Calculated properties

BaSr3Ag4Se6 (Cm) by SevenNet-0 (machine-learned potential) → formation energy -1.21 eV/atom
HfTaIr4Zn2 (P4/mmm) by MS-B86bl → formation energy -0.62 eV/atom
KBaAs (F-43m) by RPA@r²SCAN → formation energy -0.92 eV/atom
NaAlBiH (P6_3mc) by r2SCAN → formation energy -0.26 eV/atom
BaLaGa2Ge2 (P-3m1) by HSE06 (remark: doubtful: it includes the strain energy of another functional's geometry) → formation energy -0.70 eV/atom
WCu2Ag (P4/mmm) by AM05 → formation energy 0.24 eV/atom
LiSr2NTe (P4/mmm) by LDA → formation energy -1.14 eV/atom
Mg3SrO4 (Cmmm) by PBEsol → formation energy -2.62 eV/atom